First-principles data

| Crystal | System | Functional | Remark | E_form per atom (vs. bulk metal) [eV] | Cluster binding energy per atom with respect to atoms in vacuum (> 0 if bound) [eV] | Dissociation energy into adsorbed 3-atom and 3-atom clusters [eV] |
|---|---|---|---|---|---|---|
| Rh_6 on fully CH3-terminated Si(111) (one CH3 on each top Si atom) | putative global minimum, unreacted with the surface | PBEsol | the same calculation in r2SCAN+rVV10 missed its lab check; an atom lies within the surface; may include a change of the surface itself; the lowest form lies wholly beneath the top layer; a cluster reacted with the surface in this method; the flat form isn't level | -0.17 | 6.84 | 1.76 |